formula	space group	system	method	remark	mean distance from N to 2 Al neighbours (for the defect's N) [Å]	net spin moment [μB]
α-Al2O3	R-3c	Hf on Al's site next to N on O's site, charge 0, C1 symmetry	r2SCAN	the structure may be metastable in r2SCAN	1.852	0